Crystal	System	Method	Remark	Result
θ-aluminum(III) oxide	H–H defect pair (H_i–H_i), in its lowest form at each charge	DFT-r2SCAN	not checked against measurements	minimum principal component of the elastic dipole tensor for q = 0 (positive = expansive) 5.4 eV; intermediate eigenvalue of the elastic dipole tensor in charge state 0 (positive for lattice expansion) 6.3 eV; P1 in the 0 charge state (elastic dipole principal values ordered P1 ≥ P2 ≥ P3, positive for dilatation of the crystal) 10.7 eV
one Mg atom on free-standing pristine monolayer GaSe	-	r²SCAN+rVV10	this method missed its lab check	binding energy at the most stable site, relative to the free atom (positive = bound) 0.50 eV; energy at the penetration transition state, referenced to the free atom 1.44 eV; relative energy of the deepest site (zero: Mg atom in its bulk) 1.31 eV; E_f of the penetration transition state (μ_Mg = bulk Mg) 3.25 eV
2×1-reconstructed Si(100) slab with both atoms of every dimer singly H-terminated	surface Si atom (bonded to 3 Si, and to Si of the adsorbate; level with the adsorbate-free surface's top heavy atom) beside the adsorbed product of the step Si-H* + SiHCl3 → Si-SiHCl2* + HCl, coverage 0.85 per nm²	r²SCAN on r²SCAN+rVV10 geometries	the product may have lower forms	Q_Bader of Si (ground state) 0.10 e; Si Bader charge (core-hole state, incl. hole charge) -1.49 e
β-Si3N4(0001) with 6.0 NH2 and 6.0 NH per nm²	adsorbed product of the step N-Hf(NMe2)3* + N2H4 → N-Hf(NMe2)2(NHNH2)* + HNMe2 (earlier: Hf(NMe2)4 binds at N-H and loses NMe2 as HNMe2), coverage 0.67 per nm²	r²SCAN on r²SCAN+rVV10 geometries	the product may have lower forms	change in the vacuum energy level from the adsorbate-free to the adsorbate-covered surface 0.43 eV
gaseous C6HF5	name: pentafluorobenzene	ωB97M-V without VV10//ωB97X-D3(BJ)	-	electric dipole moment 1.38 D; orientationally averaged static electronic polarizability 10.6 Å3
a free-standing (10-10) film of 5 cation layers cut from wurtzite (P63mc) ZnO	bare	one-shot HSE06 on r²SCAN+rVV10 orbitals and geometries	not checked against measurements; the k-mesh can miss a band edge	Eea relative to the bulk conduction-band edge (mean of both sides) 4.75 eV
InGaZnO4 (amorphous, quench rate = 3 K/ps)	10 non-hydroxyl O atoms (those within 4 Å of the defect) at interstitial H (charge -1; as a hydroxyl; nearest metals Ga at 2.5 Å, Zn at 2.5 Å, In at 2.6 Å, In at 2.6 Å and Zn at 3.3 Å)	DFT-r2SCAN	not checked against measurements; a learned potential made the glass; it may ionize in a larger cell; metals trap two of the electrons, and in HSE06 such forms are almost never as stable as charge +1; without the cell's charged background, about 0.2 eV higher per unit of positive charge	average initial-state O 1s core-level binding energy shift relative to the same atoms in the defect-free structure -0.08 eV
AlN (aluminium nitride)	O incorporated on the N sublattice (O_N), charge +1	DFT-r2SCAN	-	O off-site displacement Δr 0.02 angstrom